DFT results

| formula | system | theory | remark | result |
|---|---|---|---|---|
| pristine molybdenum (110) substrate | Cl atom (in Cl2W; bonded to W) of reacted WCl6 (split into Cl2W (on Mo) and 4 × Cl (on Mo)), coverage = 0.89/nm2 | r2SCAN on r2SCAN+rVV10 geometries | other products may be lower | Bader charge of Cl (ground state) -0.58 e; Bader charge of Cl (with the core hole, counting its charge) 0.00 e; adsorbate's gain of Bader electrons with the core hole (which overstates the charge transfer) 0.90 |
| (101) surface of α-cristobalite SiO2 with a single-silanol density of 4.9 nm⁻² | Cl atom (in Cl2Sb; bonded to Sb; one of 2 alike) of the adsorbed product of the step O-H* + SbCl3 → O-SbCl2* + HCl, coverage = 0.61/nm2 | r2SCAN on r2SCAN+rVV10 geometries | the product may have lower forms | Bader charge of Cl (ground state) -0.57 e; range of the initial-state Cl 2p3/2 shifts over the like atoms (highest less lowest) 0.12 eV |
| bare β-Si3N4(10-10) | Cl atom (in Cl2Zr; bonded to Zr, and to Si of the surface) of reacted ZrCl4 (split into Cl2Zr (on N and Si) and 2 × Cl (on Si)), coverage 0.76 per nm² | r2SCAN on r2SCAN+rVV10 geometries | other products may be lower | Bader charge of Cl (ground state) -0.74 e; Bader charge of Cl (with the core hole, counting its charge) 0.00 e; adsorbate's gain of Bader electrons with the core hole (which overstates the charge transfer) 0.29 |
| F-terminated amorphous HfO2 (6.7 F nm⁻²) | Cl atom (bonded to Mo; one of 2 alike) of intact adsorbed MoO2Cl2, coverage = 0.84/nm2 | r2SCAN on r2SCAN+rVV10 geometries | one small patch, and a learned potential made the glass; the surface is metastable, as it has a lower form; at best metastable, as a reacted form is lower | Bader charge of Cl (ground state) -0.42 e; range of the initial-state Cl 2p3/2 shifts over the like atoms (highest less lowest) 0.17 eV |
| clean anatase-TiO2(101) slab | Cl atom (bonded to Hf, and to Ti of the surface; one of 3 alike) of intact adsorbed HfCl4, coverage = 0.86/nm2 | r2SCAN on r2SCAN+rVV10 geometries | - | Bader charge of Cl (ground state) -0.61 e; Bader charge of Cl (with the core hole, counting its charge) 0.05 e; adsorbate's gain of Bader electrons with the core hole (which overstates the charge transfer) 0.26; range of the initial-state Cl 2p3/2 shifts over the like atoms (highest less lowest) 0.11 eV |